Simulation summary

rutile tin dioxide | r²SCAN+D3(BJ) (remark: doubtful: it includes the strain energy of another functional's geometry) | E$_{f}$ -1.99 eV per atom [experiment: formation enthalpy -138.8 kcal/mol, or -2.006 eV/atom (rutile)]
Co$_{2}$Si (dicobalt silicide) [Pnma], spin-unpolarized | DFT (PBE) | electronic DOS in a window of about ±0.4 eV centered on the Fermi energy 1.038 states/eV per atom | E − E(FM start) 5.46 meV per Co atom
LuAl$_{3}$O$_{6}$ [R3] | SevenNet-l3i5 (machine-learned potential) | lowest zone-center optical phonon frequency (negative if imaginary) 158.8 cm-1
TaSbO$_{5}$ [Pm], under 6 GPa pressure | HSE06@PBE | calculated minimum direct band gap 4.539 eV
HfZr$_{3}$O$_{8}$ [Pmm2], biaxially strained by -2% in the (100) plane | DFT (PBEsol) (remark: doubtful) | hole effective mass m$_{h}$* harmonically averaged over directions 1.411 mₑ
beta-tellurium trioxide, +3.38% shear, axes [0001] and [11$\bar{2}$0] | r2SCAN meta-GGA | lowest zone-center optical phonon frequency (negative if imaginary) 220.8 cm-1
YBaCuRuO$_{5}$ [P4mm], biaxially strained by +1.6% in the (001) plane | DFT (PBEsol) (remark: doubtful) | magnetization M 0.07 μ_B/atom
In$_{2}$ClBr [R$\bar{3}$m] | MS2 | average volume per atom 33.6 A^3/atom
BaFe$_{2}$Si$_{2}$O$_{8}$ [P$\bar{3}$c1] | PBE+U | E$_{f}$ -2.73 eV per atom
Na$_{3}$PdMnO$_{4}$ [Cmcm] | PBE+U | largest single-site spin moment (m$_{max}$) 3.790 Bohr magnetons
pyrite-type zinc diselenide [Pa$\bar{3}$] | PET-MAD-S 1.6 (machine-learned potential) | average volume per atom 20.8 A^3/atom
ZnSnN$_{2}$ (zinc tin nitride) [R3m] | PBE+D3(BJ) | B$_{0}$ 128 GPa